- In on Sn's site in free-standing monolayer SnSe (puckered): rev-vdW-DF2 (remark: one charge is never the lowest in HSE06 (negative U); such values missed their lab check) donor level (0/+) above Ev 0.28 eV, donor level (0/+) below Ec 0.73 eV, CTL (+1/0) w.r.t. vacuum -4.25 eV, acceptor level (-/0) above Ev 0.30 eV, acceptor level (-/0) below Ec 0.71 eV, CTL (0/-1) w.r.t. vacuum -4.23 eV